First-principles data

Task: estimate the PET-OMAD-S (machine-learned potential) result for monoclinic Ag2CdS2 [P21/c].
Answer: V/N 19.7 Å3/atom

Q: What does MACE-MPA-0 (machine-learned potential) give for monoclinic RuInSe4 [P21/c] (remark: doubtful: it relaxed to a cell whose proportions differ from the given one's by over 8%)?
A: The V/N is 22.2 Å3/atom.

Task: estimate the HSE06+D3 result for monoclinic As4Te5 [P21/m] (pressure: 1.5 GPa).
Answer: V/N 30.3 Å3/atom

Task: estimate the PBEsol result for monoclinic K2NbCl2Br4 [C2/m] (pressure: 1 GPa).
Answer: V/N 27.5 Å3/atom

Q: What does PET-OMat-S (machine-learned potential) give for orthorhombic Co3PdPt2 [Amm2]?
A: The V/N is 13.4 Å3/atom.

Task: estimate the PBEsol result for tetragonal Ni8Li3ZnGe4 [I4/mmm].
Answer: V/N 11.6 Å3/atom

Q: What does PBEsol give for tetragonal VRu8 [I4/mmm]?
A: The V/N is 13.4 Å3/atom.

Task: estimate the PET-OMAD-S (machine-learned potential) result for monoclinic Hf4Pt2In5 [P2/m] (biaxially strained by -1.5% in the (001) plane).
Answer: V/N 20.2 Å3/atom

Task: estimate the MACE-MPA-0 (machine-learned potential) result for monoclinic VAu4 [C2/m] (biaxially strained by +2% in the (100) plane).
Answer: V/N 17.5 Å3/atom

Q: What does PET-OMat-S (machine-learned potential) give for monoclinic In2AlGaP2As2 [P2]?
A: The V/N is 24.9 Å3/atom.

Q: What does HSE06 give for triclinic AlGa4NP4 [P1] (biaxially strained by -0.8% in the (001) plane)?
A: The V/N is 17.9 Å3/atom.

Q: What does r2SCAN give for monoclinic NaLiPb2S3 [Cm]?
A: The V/N is 26.1 Å3/atom.

Task: estimate the HSE12 result for cubic HfNiAgAl [F-43m].
Answer: V/N 15.7 Å3/atom

Task: estimate the PET-OMat-S (machine-learned potential) result for monoclinic SnGe5SeTe5 [Cm] (under uniaxial strain of +1.5% in the [001] direction).
Answer: V/N 28.7 Å3/atom

Task: estimate the MACE-MPA-0 (machine-learned potential) result for CdHg3S4 [P-43m].
Answer: V/N 26.9 Å3/atom

Q: What does PBEsol give for rhombohedral Nb2CoNiSi2 [R-3m]?
A: The V/N is 15.1 Å3/atom.